Simulation summary

compound, system, theory, remark, result
"Cl replacing Si at the coincidence heterointerface of the tetragonal polymorph of WSi2, (110) face, and the Ta-terminated (0001) face of WC-prototype TaN", "0.71 nm² of interface per solute atom, surface cell ratio 4:9, relative rotation 0.2°, residual TaN strain 3.1% / 2.3%", DFT-PBEsol, "the same calculation in r2SCAN missed its lab check; an idealized interface, with no sites tried inside the TaN; the conductor would break within itself first", Rice-Wang change in the work of separation per solute atom (negative if embrittling) (solute on the WSi2 fracture surface) -3.22 eV
Ru at the Cu(111)/C-terminated 3C-SiC(-1-1-1) coincidence interface, "0.72 nm² of interface per solute atom, surface cell ratio 13:9, relative rotation 13.9°, residual SiC strain -1.4% / -1.4%", RPBE, "the same calculation in r2SCAN missed its lab check; an idealized interface, with no sites tried inside the SiC", Rice-Wang change in the work of separation per solute atom (negative if embrittling) (solute on the Cu fracture surface) 0.30 eV
"Mo(Re) Σ3 (111)/[1-10] symmetric tilt grain boundary, bcc Mo host with Re at the boundary", one impurity atom per 0.69 nm², DFT (r2SCAN), only its sign was checked against measurements, Rice-Wang change in the work of separation per solute atom (negative if embrittling) (solute at its most stable site on either fracture surface) 0.21 eV; change in the work of separation per area (solute at its most stable site on either fracture surface) 0.05 J/m²
phosphorus segregated at the Rh(111)∥N-terminated wz-AlN(000-1) coincidence interface, "0.75 nm² of interface per solute atom, surface cell ratio 4:3, relative rotation 30°, residual AlN strain -0.1% / -0.1%", RPBE, "the same calculation in r2SCAN missed its lab check; an idealized interface, with no sites tried inside the AlN", Rice-Wang change in the work of separation per solute atom (negative if embrittling) (solute on the Rh fracture surface) -0.16 eV
S-for-Sc substitution at the Σ3 (112)[1-10] STGB of L1_2 Al3Sc, one impurity atom per 1.64 nm², RPBE, not checked against measurements; the cut leaves faces that lie above the crystal's plain ones, Rice-Wang change in the work of separation per solute atom (negative if embrittling) (solute at its most stable site on either fracture surface) -1.65 eV
O-doped Rh(111)/bcc Ta(110) coincidence interface, "1 solute per 0.75 nm², 6:5 surface unit cell match, twist angle 19.5°, Ta strain -0.4% and -2.4%", RPBE, "the same calculation in r2SCAN missed its lab check; an idealized interface, with no sites tried inside the Ta; the conductor would break within itself first", Rice-Wang change in the work of separation per solute atom (negative if embrittling) (solute on the Ta fracture surface) -1.67 eV
interstitial F at the coincidence interface of tetragonal MoSi2(110) with β-Si3N4(0001), "0.53 nm² of interface per solute atom, surface cell ratio 3:1, relative rotation 29.9°, residual Si3N4 strain 3.1% / 2.8%", RPBE, "the same calculation in r2SCAN missed its lab check; an idealized interface, with no sites tried inside the Si3N4; the fracture surfaces are metastable; includes a transfer of charge that parted faces wouldn't have", Rice-Wang change in the work of separation per solute atom (negative if embrittling) (solute on the Si3N4 fracture surface) -1.99 eV
Mn at the coincidence interface of Cu(111) with Ti(0001), "one solute atom per 0.66 nm², matched at 4:3 surface cells, rotated by 30°, Ti strained by -0.6% and -0.6%", RPBE, "the same calculation in r2SCAN missed its lab check; an idealized interface, with no sites tried inside the Ti; the conductor would break within itself first", Rice-Wang change in the work of separation per solute atom (negative if embrittling) (solute on the Ti fracture surface) 0.47 eV
Sn at the Σ5 (210)[001] symmetric tilt grain boundary in fcc Ir, one solute atom per 0.83 nm², DFT (r2SCAN), only its sign was checked against measurements; the fracture surfaces are metastable, Rice-Wang change in the work of separation per solute atom (negative if embrittling) (solute at its most stable site on either fracture surface) -2.17 eV; change in the work of separation per area (solute at its most stable site on either fracture surface) -0.42 J/m²
Ru solute atom at the Σ3 (112) symmetric tilt grain boundary about [1-10] in fcc Cu, one impurity atom per 0.63 nm², DFT-PBEsol, only its sign in r2SCAN was checked against measurements, Rice-Wang change in the work of separation per solute atom (negative if embrittling) (solute at its most stable site on either fracture surface) 0.11 eV
Ru at the Mo(110)/β-Si3N4(0001) coincidence interface, "1.05 nm² of interface per solute atom, surface cell ratio 15:2, relative rotation 19.5°, residual Si3N4 strain 3.6% / 1.5%", RPBE, "the same calculation in r2SCAN missed its lab check; an idealized interface, with no sites tried inside the Si3N4; the fracture surfaces are metastable; includes a transfer of charge that parted faces wouldn't have", Rice-Wang change in the work of separation per solute atom (negative if embrittling) (solute on the Si3N4 fracture surface) 1.30 eV
B substituting for Si at the (211) twin boundary in C11b MoSi2, one impurity atom per 0.85 nm², RPBE, not checked against measurements, Rice-Wang change in the work of separation per solute atom (negative if embrittling) (solute at its most stable site on either fracture surface) 0.48 eV